DFT results

| formula | space group | system | functional | remark | result |
|---|---|---|---|---|---|
| Ag1 Au3 In2 Y2 | P-4m2, no. 115 | - | GGA-PBEsol | - | density of states within about 0.4 eV of the Fermi level 0.384 states/eV per atom; shear modulus (Hill average) 25.93 GPa; Young's modulus (Hill average) 71.72 GPa; highest zone-centre vibration of the computed cell 172.1 cm⁻¹; energy of mixing from YAg2In and YAu2In in the Fm-3m structure -6.088 meV/atom; Poisson's ratio (Hill average) 0.383 |
| Pb1 Rh10 Sn1 | C2/m, no. 12 | - | GGA-PBEsol | - | density of states within about 0.4 eV of the Fermi level 1.230 states/eV per atom |
| Se2 Te4 Zr3 | Cm, no. 8 | - | LDA | - | density of states within about 0.4 eV of the Fermi level 0.298 states/eV per atom |
| As1 Ga6 P2 Sb3 | C2/m, no. 12 | in the In6AsP2Sb3 lattice | PBEsol+D3(BJ) | - | density of states within about 0.4 eV of the Fermi level 0.447 states/eV per atom |
| Fe3Ni5 | P2/m | - | GGA-PBEsol | - | density of states within about 0.4 eV of the Fermi level 1.007 states/eV per atom; spin polarisation near the Fermi level -45.79 %; shear modulus (Hill average) 97.84 GPa; Young's modulus (Hill average) 255.4 GPa; highest zone-centre vibration of the computed cell 292.0 cm⁻¹; largest spin moment on one atom 2.664 μB |
| Bi1 Cu1 In4 | P4/mmm, no. 123 | - | rVV10 | - | density of states within about 0.4 eV of the Fermi level 0.425 states/eV per atom |
| Mo4 Ta1 | I4/mmm, no. 139 | - | HSE | - | density of states within about 0.4 eV of the Fermi level 0.354 states/eV per atom |
| In1 Y5 | P4/mmm, no. 123 | - | TM | - | density of states within about 0.4 eV of the Fermi level 1.384 states/eV per atom |
| Sc2 Se1 Te1 | C2/m, no. 12 | - | TM | - | density of states within about 0.4 eV of the Fermi level 0.580 states/eV per atom |
| N2 Ti1 Zr1 | P-6, no. 174 | - | GGA-PBEsol | - | density of states within about 0.4 eV of the Fermi level 0.585 states/eV per atom |
| Pd4 W1 | I4/m, no. 87 | - | HSE | - | density of states within about 0.4 eV of the Fermi level 0.501 states/eV per atom |
| As6 Cd1 Ge3 Mg1 Zn1 | P1, no. 1 | - | r²SCAN+SOC | - | density of states within about 0.4 eV of the Fermi level 0.124 states/eV per atom; energy of mixing from MgZn2Ge3As6 and MgCd2Ge3As6 in the C2 structure 4.191 meV/atom |
| Al1 Ga1 N2 Y6 | Fm-3m, no. 225 | - | LDA | - | density of states within about 0.4 eV of the Fermi level 0.362 states/eV per atom |
| Si1 Sn1 Zr6 | Pm-3, no. 200 | - | r²SCAN+SOC | - | density of states within about 0.4 eV of the Fermi level 1.181 states/eV per atom |
| Au4 Cd3 La2 Zn1 | C222, no. 21 | - | r²SCAN | - | density of states within about 0.4 eV of the Fermi level 0.501 states/eV per atom; highest zone-centre vibration of the computed cell 162.6 cm⁻¹; energy of mixing from LaAu2Zn2 and LaAu2Cd2 in the I4/mmm structure 8.687 meV/atom |
| LaLuAg2Cu2Zn6 | Imm2 | -0.8% biaxial strain in the (010) plane | r²SCAN+SOC | - | density of states within about 0.4 eV of the Fermi level 0.433 states/eV per atom |
| Ag4 Ge1 S5 Se1 Si1 | Cm, no. 8 | - | GGA-PBEsol | - | density of states within about 0.4 eV of the Fermi level 0.111 states/eV per atom; highest zone-centre vibration of the computed cell 540.4 cm⁻¹; energy of mixing from Ag4SiGeSe6 and Ag4SiGeS6 in the Cm structure -5.180 meV/atom |
| Mo1 Ni6 Ru3 W2 | C2/m, no. 12 | - | GGA-PBEsol | - | density of states within about 0.4 eV of the Fermi level 0.817 states/eV per atom; shear modulus (Hill average) 135.2 GPa; Young's modulus (Hill average) 350.9 GPa; highest zone-centre vibration of the computed cell 259.5 cm⁻¹; energy of mixing from WRuNi2 and MoRuNi2 in the P4/mmm structure -0.676 meV/atom; Poisson's ratio (Hill average) 0.297 |
| SmAg2In | I4/mmm | - | HISS | - | density of states within about 0.4 eV of the Fermi level 0.349 states/eV per atom; largest spin moment on one atom 5.118 μB |
| V2Ru3Zn | P4/mmm | - | LDA | - | density of states within about 0.4 eV of the Fermi level 0.729 states/eV per atom |
| Co1 Ni3 Sc6 Zn2 | I4mm, no. 107 | under biaxial strain of +0.8% in the (001) plane | optB86b-vdW | - | density of states within about 0.4 eV of the Fermi level 0.722 states/eV per atom |
| Hf1 Ir6 Pt3 Zr2 | C2/m, no. 12 | - | TPSS | - | density of states within about 0.4 eV of the Fermi level 0.516 states/eV per atom |
| C2 Mo1 Ta1 | P-6, no. 174 | in the TaNbC2 lattice | r²SCAN | - | density of states within about 0.4 eV of the Fermi level 0.373 states/eV per atom |
| Co1 Ni5 Ru4 | P2/m, no. 10 | - | PBEsol+SOC | - | density of states within about 0.4 eV of the Fermi level 1.396 states/eV per atom; largest spin moment on one atom 1.761 μB; largest orbital moment on one atom, in size 0.087 μB; energy of mixing from Ru2Co3 and Ru2Ni3 in the R-3m structure 3.672 meV/atom |
| Au5 Ge1 | P-1, no. 2 | - | HSE | - | density of states within about 0.4 eV of the Fermi level 0.274 states/eV per atom |
| Al1 Co1 Ir1 Sc1 | I-4m2, no. 119 | - | LDA | - | density of states within about 0.4 eV of the Fermi level 0.319 states/eV per atom |
| BaMgAl2Ga | F222 | - | OFR2 | - | density of states within about 0.4 eV of the Fermi level 0.362 states/eV per atom; energy of mixing from BaMgGa3 and BaMgAl3 in the I-4m2 structure 31.58 meV/atom |
| Nb1 O8 P2 Pb1 | C2/m, no. 12 | in the BaNbP2O8 lattice | GGA-PBEsol | doubtful: a missing or small moment may come from starting with too little spin, or none | density of states within about 0.4 eV of the Fermi level 0.459 states/eV per atom |
| cadmium monoxide (CdO) | Fm-3m, no. 225 | - | LDA | - | density of states within about 0.4 eV of the Fermi level 0.269 states/eV per atom |
| La6As2SbBi2P | C2/m | - | HSE | - | density of states within about 0.4 eV of the Fermi level 0.113 states/eV per atom; energy of mixing from La6As2SbBi3 and La6As2SbP3 in the C2/m structure 11.92 meV/atom |
| Al2 In1 P3 | P6_322, no. 182 | under biaxial strain of -3.6% in the (10-10) plane | r²SCAN | - | density of states within about 0.4 eV of the Fermi level 0.221 states/eV per atom; energy relative to the unstrained cell 26.86 meV/atom; mean in-plane stress, positive in tension -7.042 GPa |
| In1 Pd9 Sb2 | P-3m1, no. 164 | shear strain of +6.75% between the [0001] and [1-100] directions | MS-B86bl | - | density of states within about 0.4 eV of the Fermi level 0.396 states/eV per atom; energy relative to the unstrained cell 10.93 meV/atom; shear stress 3.044 GPa |